Calculated properties

With r2SCAN on r2SCAN+rVV10 geometries, we obtain for the reaction In-O + H2 → In-H + H-O of one molecule with one In-O bond in vitreous InGaZnO$_4$ (lowest value found among bonds of this type) (remark: barely checked against measurements; a learned potential made the glass; probably about 0.2 eV too low, to judge by coupled cluster on molecules; the search is unsure in glasses with a metal; reducing the cations instead may be far more favourable; includes a lasting rearrangement of the glass) a relative TS energy ΔE$_{TS}$ (w.r.t. the gas-phase reactant and guest-free glass) of 0.67 eV.

With r2SCAN+rVV10, we obtain for the reaction Al-O + NH3 → Al-NH2 + H-O of one molecule with one Al-O bond in vitreous LaAlO$_3$ (lowest value found among bonds of this type) (remark: barely checked against measurements; a learned potential made the glass; probably about 0.2 eV too low, to judge by coupled cluster on molecules; the search is unsure in glasses with a metal) a relative TS energy ΔE$_{TS}$ (w.r.t. the gas-phase reactant and guest-free glass) of -0.03 eV.

With r2SCAN+rVV10, we obtain for the reaction Sn-O + H2O → Sn-OH + H-O of one molecule with one Sn-O bond in vitreous SnO$_2$ (local geometry of one site selected for a low transition state: Sn–O 1.93 Å, Sn–O–Sn 128°, 5 O nearest neighbours at the attacked Sn, 2 Sn at the leaving O) (remark: barely checked against measurements; a learned potential made the glass; probably about 0.2 eV too low, to judge by coupled cluster on molecules; the search is unsure in glasses with a metal; the attacked bond doesn't fully break) a relative TS energy ΔE$_{TS}$ (w.r.t. the gas-phase reactant and guest-free glass) of -0.55 eV.

Calculations on the reaction Ge-S + HCl → Ge-Cl + H-S of one molecule with one Ge-S bond in vitreous GeS$_2$ (local geometry of one site selected for a low transition state: Ge–S 2.35 Å, Ge–S–Ge 83°, 2 S nearest neighbours at the attacked Ge, 2 Ge at the leaving S) with PBE0-D3(BJ) on r2SCAN+rVV10 geometries (remark: barely checked against measurements; a learned potential made the glass; probably about 0.2 eV too low, to judge by coupled cluster on molecules; the attacked bond doesn't fully break) yield a relative TS energy ΔE$_{TS}$ (w.r.t. the gas-phase reactant and guest-free glass) of -0.09 eV.